Calculated properties

## 2H delafossite cuprous ferrite, gap: HSE06, wavelength: 589, thickness: 30
r²SCAN+U with independent particles and HSE06's gap results
α(589 nm): 7.79 per μm
theoretical maximum solar cell efficiency for a film 30 nm thick: 11.8 %
ion-clamped dielectric constant within the independent-particle approximation (IPA): 6.64